Relaxed structures from a DFT study of an ordered monolayer of the carboxylic acid C19H38O2 (R-COOH → RCOO* + H*, R = octadecyl, H* on a surface anion) on bare rutile TiO2(110)

They can include metastable forms, forms that only their symmetry keeps from distorting, and reference structures, such as a clean host or a free molecule. Many lattices were held, and may come from another functional. Learned potentials proposed many of the starting structures, and made any amorphous part.

A slab (38 C, 82 H, 43 O and 18 Ti atoms), relaxed in rev-vdW-DF2 with the first 27 atoms held:
181
Lattice="-8.5913 1.7433 0 1.4492 -6.9734 0 0 0 54" pbc="T T F"
H -6.449 -4.726 1
H -4.068 -2.983 1
H -1.687 -1.239 1
H -3.322 -5.462 1.433
H -0.941 -3.719 1.433
O -4.658 -3.648 1.391
O -2.277 -1.905 1.391
H -7.152 -0.232 1.433
O -8.488 1.582 1.391
O -0.466 -4.358 2.001
O -6.676 -0.872 2.001
O -4.296 0.872 2.001
O -5.202 -5.382 3.27
Ti -1.656 -5.23 3.27
O -2.821 -3.639 3.27
Ti -4.761 -3.487 3.27
Ti 0.725 -3.487 3.27
O -6.701 -3.335 3.27
O -0.441 -1.895 3.27
Ti -2.381 -1.743 3.27
O -4.321 -1.591 3.27
Ti -5.486 0 3.27
Ti 0 0 3.27
O -1.94 0.152 3.27
O -0.466 -4.358 4.538
O -6.676 -0.872 4.538
O -4.296 0.872 4.538
O -4.738 -3.498 5.315
O -2.365 -1.758 5.305
O -8.568 1.737 5.304
O -0.896 -6.263 6.546
O -7.102 -2.775 6.539
O -4.72 -1.031 6.545
Ti -1.172 -0.886 6.521
Ti -0.457 -4.376 6.588
Ti -5.935 -4.347 6.554
O -2.391 -4.217 6.56
Ti -3.559 -2.625 6.567
O -0.006 -2.468 6.552
Ti -6.66 -0.87 6.579
Ti -4.287 0.862 6.613
O -6.225 1.01 6.556
O -2.36 -1.748 7.849
O -7.128 -5.23 7.857
O -4.749 -3.498 7.886
O -0.443 -4.365 8.53
O -6.635 -0.899 8.541
O -4.309 0.87 8.553
Ti -7.868 -1.696 9.718
Ti 1.434 -6.961 9.773
O -0.412 -1.916 9.79
Ti -2.394 -1.746 9.782
O -1.942 0.161 9.753
O -5.222 -5.422 9.9
Ti -1.709 -5.283 9.896
O -2.773 -3.634 9.866
Ti -4.747 -3.518 9.861
O -6.68 -3.363 9.914
O -4.294 -1.606 9.873
Ti -5.447 0.018 9.989
O -0.405 -4.387 11.149
O -6.671 -0.926 11.132
O -4.256 0.85 11.103
H 0.095 -4.933 11.79
O -4.658 -3.518 11.815
O -2.133 -1.567 11.796
O -0.36 -0.159 11.858
H -6.404 -1.559 11.952
C -1.229 -0.919 12.424
C -5.376 -3.394 12.879
O -6.201 -2.454 13.051
H -5.499 -5.404 13.395
H -3.061 -4.679 13.628
H -0.707 -3.238 13.647
H -7.867 -0.467 13.75
C -5.205 -4.472 13.911
C -1.155 -1.137 13.914
C -0.275 -2.375 14.187
H -2.176 -1.308 14.295
H -0.729 -0.247 14.403
C -3.787 -4.66 14.461
H -5.298 0.162 14.534
H -5.916 -4.294 14.732
H -3.521 -3.807 15.115
C -5.185 1.002 15.248
H 0.471 -4.75 15.279
H -1.578 -6.119 15.45
H -6.78 -1.883 15.461
C -0.132 -2.716 15.671
C -7.766 -2.147 15.883
H -6.064 0.951 15.921
H -4.001 -1.374 16.049
H -1.125 -2.954 16.099
C -3.931 0.787 16.088
H 0.242 -1.831 16.224
H -2.392 -5.373 16.836
H -6.939 -4.59 16.828
C -3.965 -0.563 16.806
H -5.618 -3.432 17.055
H -1.839 -0.711 17.202
C -7.594 -2.594 17.334
H -4.913 -0.642 17.375
C -6.598 -3.748 17.465
H -2.886 -2.963 17.665
H 0.019 -4.644 17.754
C -2.794 -0.803 17.755
H -7.248 -1.739 17.948
H -7.188 0.733 18.319
C -2.858 -2.169 18.439
H -2.778 -0.007 18.526
H -4.422 -5.086 18.587
H -0.737 -2.327 18.833
C -6.403 -4.262 18.89
C -5.404 -5.417 18.982
H -3.812 -2.256 18.995
H -1.771 -4.592 19.247
H 1.212 -6.333 19.3
C -1.69 -2.435 19.386
H -6.061 -3.431 19.538
H -6.003 -0.961 19.85
C -1.743 -3.816 20.038
H -4.693 0.196 20.132
H -1.675 -1.657 20.175
H 0.384 -3.968 20.407
C -6.678 1.021 20.402
C -5.68 -0.132 20.512
H -2.691 -3.923 20.601
H -0.62 -6.246 20.806
H -7.662 0.691 20.791
C -0.563 -4.09 20.97
H -4.901 -5.126 21.065
H -4.845 -2.642 21.414
C -0.599 -5.479 21.606
H -3.54 -1.479 21.694
H -0.543 -3.323 21.769
C -5.527 -0.657 21.94
H -7.06 -3.887 21.967
C -4.529 -1.807 22.071
H -1.544 -5.602 22.17
H -6.516 -0.985 22.317
H -0.914 -0.935 22.372
C 0.586 -5.752 22.533
H -5.21 0.175 22.6
H -3.693 -4.306 22.99
C -0.897 -0.167 23.171
H 0.608 -4.983 23.33
H -2.392 -3.139 23.268
C -4.381 -2.321 23.503
H -7.361 1.425 23.539
C -3.381 -3.467 23.643
H -1.844 -0.29 23.731
H -5.37 -2.65 23.878
H 0.23 -2.593 23.94
C -8.307 1.306 24.103
H -4.068 -1.483 24.158
H -2.562 -5.967 24.579
C 0.249 -1.826 24.74
H -1.253 -4.807 24.85
H -6.835 -4.899 24.901
C -3.237 -3.973 25.079
H -6.216 -0.225 25.113
C -2.245 -5.125 25.226
H -0.699 -1.95 25.3
H -4.228 -4.292 25.456
H -7.211 -2.508 25.469
H -2.918 -3.135 25.73
C -7.163 -0.36 25.672
H -2.826 -0.648 26.175
C -7.192 -1.76 26.285
H -0.085 -6.437 26.485
H -7.15 0.396 26.482
C -2.103 -5.623 26.665
H -5.05 -1.92 26.665
H 0.453 -3.638 26.842
C -2.54 0.212 26.804
H -3.091 -5.955 27.032
C -6.004 -2.039 27.205
H -1.804 -4.778 27.313
H -6.033 -3.064 27.61
H -2.467 -0.145 27.843
H -5.991 -1.341 28.059

A slab (19 C, 42 H, 28 O and 12 Ti atoms), relaxed in rev-vdW-DF2 with the first 18 atoms held:
101
Lattice="4.7614 3.4867 0 -3.8299 5.23 0 0 0 54" pbc="T T F"
H -3.136 5.734 1
H -0.756 7.477 1
H -0.01 4.998 1.433
H 2.371 6.741 1.433
O -1.346 6.812 1.391
O 1.035 8.555 1.391
O -1.915 2.615 2.001
O 0.466 4.358 2.001
Ti 0 0 3.27
Ti 2.381 1.743 3.27
O 0.441 1.895 3.27
Ti -0.725 3.487 3.27
O 2.821 3.639 3.27
O -1.89 5.078 3.27
Ti 1.656 5.23 3.27
O 0.491 6.821 3.27
O -1.915 2.615 4.538
O 0.466 4.358 4.538
O -3.808 5.205 5.316
O -1.415 6.963 5.316
O 0.042 2.444 6.529
Ti -1.891 2.6 6.543
Ti -2.612 6.087 6.539
O 2.431 4.193 6.559
O -1.46 4.493 6.565
O 0.932 6.243 6.592
Ti -0.231 7.831 6.555
Ti 0.486 4.337 6.686
O -3.807 5.246 7.88
O -1.442 6.951 7.873
O -1.845 2.597 8.548
O 0.482 4.292 8.56
O 0.541 6.788 9.743
O 2.828 3.605 9.829
Ti -3.769 5.175 9.802
Ti 1.755 5.226 9.838
Ti -1.404 6.953 9.794
O -1.863 5.06 9.943
O 0.496 1.869 9.983
Ti -0.732 3.385 9.951
O 2.839 6.067 11.077
O 0.471 4.402 11.205
H 0.004 5.051 11.774
O 0.695 8.486 11.834
O -1.035 7.022 11.852
C -0.202 7.81 12.434
H -2.419 3.469 13.722
C 3.492 2.743 13.928
H 2.733 3.541 14.055
H 0.467 0.51 14.17
H -0.79 7.052 14.329
C 1.983 7.219 14.736
C 0.949 8.345 14.66
H -0.119 2.725 14.906
H 1.503 6.307 15.148
H -1.098 5.012 15.196
C -1.603 4.128 15.632
H 4.513 3.423 15.687
C -0.571 3.03 15.869
H 1.973 1.978 16.217
H -1.082 2.13 16.267
H 1.064 4.335 16.424
H -2 4.463 16.612
C 0.529 3.459 16.843
C 1.54 2.36 17.159
H 0.338 6.681 17.329
H 1.016 1.498 17.617
H 3.144 3.725 17.661
H 0.066 3.814 17.785
C 2.669 2.817 18.083
C -0.092 6.979 18.306
H 2.557 6.091 18.478
H -0.567 6.064 18.714
H -3.26 4.858 18.839
H 2.247 3.128 19.059
C 1.031 7.425 19.241
C 2.106 6.361 19.453
H -0.022 1.974 19.682
H 1.632 5.433 19.831
H -1.076 4.234 20.042
H 0.601 7.713 20.22
C -1.556 3.309 20.422
C -0.486 2.244 20.65
H -1.685 6.604 20.854
H 3.795 4.804 21.022
H 1.068 3.617 21.273
H -2.011 3.585 21.392
C 0.604 2.677 21.632
C 1.691 1.623 21.833
H 0.483 5.985 21.983
H -2.603 5.915 22.195
H 3.251 2.994 22.448
H 0.142 2.921 22.608
C 2.792 2.049 22.804
C 0.054 6.221 22.974
H -0.406 5.282 23.334
H 1.65 7.577 23.589
H 2.346 2.282 23.791
C 1.168 6.645 23.929
H 1.951 5.873 24.007
H 0.775 6.829 24.942

A slab (19 C, 42 H, 28 O and 12 Ti atoms), relaxed in rev-vdW-DF2 with the first 18 atoms held:
101
Lattice="-6.2106 3.4867 0 -4.7614 -3.4867 0 0 0 54" pbc="T T F"
H -10.278 0.504 1
H -7.898 2.247 1
H -7.152 -0.232 1.433
H -4.771 1.511 1.433
O -8.488 1.582 1.391
O -6.107 3.325 1.391
O -6.676 -0.872 2.001
O -4.296 0.872 2.001
Ti -2.381 -1.743 3.27
O -4.321 -1.591 3.27
O -9.032 -0.152 3.27
Ti -5.486 0 3.27
Ti 0 0 3.27
O -1.94 0.152 3.27
O -6.651 1.591 3.27
Ti -3.105 1.743 3.27
O -6.676 -0.872 4.538
O -4.296 0.872 4.538
O -10.956 0.003 5.316
O -8.578 1.74 5.315
O -8.613 -0.725 6.55
Ti -4.283 0.869 6.544
O -6.218 1.025 6.546
Ti -7.38 2.615 6.536
O -4.721 -1.028 6.569
O -2.346 0.714 6.563
Ti -9.759 0.875 6.558
Ti -6.667 -0.871 6.675
O -8.563 1.734 7.877
O -6.197 3.469 7.879
O -4.296 0.891 8.537
O -6.698 -0.835 8.552
Ti -4.767 -3.431 9.792
O -4.328 -1.567 9.75
Ti -8.56 1.754 9.808
O -9.023 -0.151 9.857
Ti -5.428 0.058 9.884
O -1.919 0.159 9.911
Ti -3.18 1.743 9.885
O -6.656 1.61 9.966
O -4.278 0.859 11.064
O -6.634 -0.921 11.194
O -2.676 -1.873 11.816
H -6.198 -1.587 11.769
O -4.6 -3.071 11.884
C -3.671 -2.38 12.439
H -3.648 -0.01 13.169
C -3.753 -2.054 13.909
C -3.927 -0.524 14.103
H -7.627 -1.491 14.309
H -4.995 -0.29 14.269
H -4.561 -2.636 14.379
H -9.005 1.115 14.354
H -2.024 -0.252 15.074
C -3.077 0.054 15.234
C -3.155 1.58 15.296
H -6.831 0.658 15.464
H -4.207 1.889 15.455
H -5.982 -1.597 16.221
H -3.377 -0.379 16.208
C -7.034 -1.293 16.384
C -7.118 0.233 16.447
H -8.171 0.534 16.614
H -6.055 2.805 16.624
H -7.318 -1.715 17.369
H -5.186 0.553 17.372
C -6.24 0.849 17.536
C -6.336 2.373 17.606
H -3.833 -2.03 17.789
H -1.179 -0.818 17.774
H -9.164 -0.793 18.529
H -6.521 0.421 18.519
C -5.457 2.987 18.696
C -4.107 -2.463 18.772
H -5.161 -2.17 18.944
H -3.045 0.11 18.955
H -8.381 1.345 19.686
H -5.737 2.553 19.677
C -3.224 -1.849 19.858
C -3.322 -0.325 19.936
H -7.002 -1.239 20.138
H -4.376 -0.032 20.107
H -3.499 -2.282 20.841
H -1.387 -0.007 20.854
C -2.441 0.285 21.027
C -7.301 -1.679 21.111
H -8.358 -1.386 21.26
H -6.256 0.887 21.322
H -2.717 -0.156 22.006
H -5.387 -1.37 22.074
C -6.443 -1.072 22.223
C -6.532 0.452 22.304
H -7.583 0.752 22.481
H -5.451 3.038 22.494
H -6.746 -1.507 23.196
H -4.592 0.754 23.206
C -5.64 1.057 23.389
C -5.73 2.581 23.459
H -6.756 2.909 23.691
H -9.822 -0.492 24.23
H -5.915 0.622 24.368

A slab (19 C, 42 H, 28 O and 12 Ti atoms), relaxed in rev-vdW-DF2 with the first 18 atoms held:
101
Lattice="4.7614 3.4867 0 -3.8299 5.23 0 0 0 54" pbc="T T F"
H -3.136 5.734 1
H -0.756 7.477 1
H -0.01 4.998 1.433
H 2.371 6.741 1.433
O -1.346 6.812 1.391
O 1.035 8.555 1.391
O -1.915 2.615 2.001
O 0.466 4.358 2.001
Ti 0 0 3.27
Ti 2.381 1.743 3.27
O 0.441 1.895 3.27
Ti -0.725 3.487 3.27
O 2.821 3.639 3.27
O -1.89 5.078 3.27
Ti 1.656 5.23 3.27
O 0.491 6.821 3.27
O -1.915 2.615 4.538
O 0.466 4.358 4.538
O -3.81 5.235 5.316
O -1.442 6.965 5.318
Ti -1.909 2.608 6.545
O 0.92 6.254 6.535
Ti -0.24 7.844 6.54
O 0.031 2.452 6.58
O 2.425 4.206 6.553
O -1.467 4.506 6.564
Ti -2.624 6.101 6.554
Ti 0.475 4.36 6.68
O -1.424 6.984 7.876
O 0.947 8.678 7.884
O 0.482 4.407 8.55
O 2.805 6.105 8.54
O 0.413 1.905 9.726
Ti 2.356 1.756 9.792
Ti -0.792 3.477 9.829
Ti 4.732 3.521 9.809
O -1.856 5.101 9.845
O 2.835 3.643 9.938
Ti 1.693 5.322 9.947
O 0.461 6.825 9.989
O -1.879 2.641 11.07
O 0.521 4.26 11.177
H 1.006 3.586 11.705
O 1.963 1.711 11.855
O -3.548 5.426 11.855
C -2.618 6.071 12.44
H -0.669 4.52 13.182
H -0.189 6.148 13.639
C -0.825 5.299 13.946
C -2.298 5.741 13.879
H -2.98 4.944 14.214
H 1.305 3.709 14.396
H 1.361 1.402 14.51
H 1.713 5.313 14.998
C 1.129 4.403 15.242
C -0.36 4.76 15.294
H 3.342 2.774 15.579
H -0.948 3.862 15.567
H -0.539 5.501 16.098
H 3.734 4.366 16.236
C 3.16 3.44 16.445
C 1.671 3.774 16.523
H 1.101 2.851 16.75
H 1.544 7.014 16.783
H 1.491 4.454 17.379
H -2.826 5.115 17.455
C 3.697 2.784 17.716
C 1.355 7.677 17.651
H -0.708 7.09 17.923
H -1.194 2.533 17.997
H 3.51 3.451 18.581
H -0.814 4.116 18.68
C -1.392 3.189 18.867
C 1.879 7.009 18.922
H 1.302 6.083 19.113
H 0.82 1.531 19.219
H 1.682 7.668 19.79
H 1.191 3.115 19.908
C 0.615 2.185 20.09
C -0.876 2.516 20.138
H 3.309 5.074 20.321
H -0.996 5.764 20.456
H -1.079 3.17 21.008
H -0.639 7.354 21.136
C -1.208 6.422 21.322
C 1.129 1.512 21.362
H 0.558 0.579 21.54
H 1.022 4.807 21.686
H 0.917 2.164 22.232
H 1.365 6.391 22.39
C 0.803 5.452 22.561
C -0.693 5.761 22.6
H -1.259 4.824 22.78
H 3.057 3.816 22.912
H -0.91 6.417 23.465
H -1.354 1.911 23.639
C 2.821 4.472 23.766
C 1.325 4.776 23.829
H 0.76 3.84 24
H 3.177 3.973 24.681
H 1.111 5.423 24.699

A slab (19 C, 42 H, 28 O and 12 Ti atoms), relaxed in rev-vdW-DF2 with the first 18 atoms held:
101
Lattice="-6.2106 3.4867 0 -4.7614 -3.4867 0 0 0 54" pbc="T T F"
H -10.278 0.504 1
H -7.898 2.247 1
H -7.152 -0.232 1.433
H -4.771 1.511 1.433
O -8.488 1.582 1.391
O -6.107 3.325 1.391
O -6.676 -0.872 2.001
O -4.296 0.872 2.001
Ti -2.381 -1.743 3.27
O -4.321 -1.591 3.27
O -9.032 -0.152 3.27
Ti -5.486 0 3.27
Ti 0 0 3.27
O -1.94 0.152 3.27
O -6.651 1.591 3.27
Ti -3.105 1.743 3.27
O -6.676 -0.872 4.538
O -4.296 0.872 4.538
O -10.959 -0.005 5.316
O -8.57 1.739 5.316
Ti -9.762 0.868 6.536
Ti -4.282 0.865 6.542
O -4.72 -1.028 6.559
O -8.608 -0.73 6.553
O -2.344 0.71 6.564
O -6.218 1.025 6.556
Ti -7.382 2.611 6.558
Ti -6.666 -0.874 6.681
O -10.946 -0.007 7.876
O -8.58 1.728 7.878
O -4.292 0.875 8.543
O -6.678 -0.847 8.557
Ti -4.777 -3.454 9.795
O -1.94 0.171 9.767
O -6.644 1.58 9.841
Ti -8.582 1.735 9.805
O -4.31 -1.604 9.928
Ti -5.444 0.075 9.887
Ti -3.16 1.705 9.895
O -9.02 -0.133 9.952
O -4.278 0.862 11.076
O -6.633 -0.914 11.201
H -6.142 -1.517 11.798
O -0.339 -0.1 11.836
O -2.111 -1.517 11.86
C -1.206 -0.837 12.44
H -8.453 -0.099 13.668
C -7.31 2.632 13.944
H -6.283 2.29 14.164
H -1.126 0.204 14.265
H -3.141 -1.424 14.371
C -8.139 0.286 14.655
C -8.334 1.806 14.713
H -7.062 0.043 14.758
H -4.404 1.163 14.796
H -9.981 -0.081 15.726
H -2.063 -1.364 15.771
C -8.923 -0.4 15.777
C -4.093 1.559 15.784
H -3.041 1.238 15.919
H -5.173 -1.018 15.996
H -6.016 1.252 16.732
H -8.555 -0.023 16.753
C -4.963 0.945 16.886
C -4.886 -0.578 16.972
H -3.835 -0.883 17.141
H -1.175 0.346 17.184
H -6.817 -0.884 17.909
H -4.668 1.379 17.862
C -5.762 -1.176 18.074
C -5.662 -2.699 18.164
H -4.607 -2.989 18.338
H -8.167 1.7 18.363
H -5.476 -0.733 19.049
H -2.836 0.467 19.08
C -1.782 0.178 19.254
C -7.89 2.142 19.341
H -8.962 -0.425 19.54
H -6.834 1.853 19.512
H -1.508 0.619 20.234
H -3.611 -1.655 20.265
C -8.769 1.536 20.435
C -8.677 0.012 20.518
H -7.622 -0.285 20.682
H -4.978 0.933 20.708
H -2.277 -1.512 21.413
H -5.845 3.178 21.451
C -9.55 -0.599 21.615
C -4.685 1.363 21.687
H -5.723 -1.202 21.847
H -3.626 1.075 21.836
H -9.266 -0.164 22.594
H -6.598 1.023 22.645
C -5.431 -0.792 22.833
C -5.538 0.734 22.788
H -4.371 -1.076 22.975
H -7.349 -1.175 23.801
H -5.239 1.151 23.769
H -6.199 -2.529 23.919
C -6.284 -1.43 23.927
H -5.976 -1.078 24.925
